Computed values

Crystal  System  Theory  Remark  Intensity-weighted mean harmonic frequency [cm^-1]
hydroxylated (101) face of α-cristobalite SiO2 with 4.9 OH nm⁻² present as single silanols  band of the bend of OH bonded to Si (mixed with the Si-O stretch of OH bonded to Si; motion of the slab's own bonds; 3 modes per cell) at the reacting site after the step O-H* + HfI4 → O-HfI3* + HI, 1.6 nm² supercell  r2SCAN+rVV10  such values missed their lab check in r2SCAN+rVV10; the product may have lower forms; less sure, as it couples to atoms that were held  872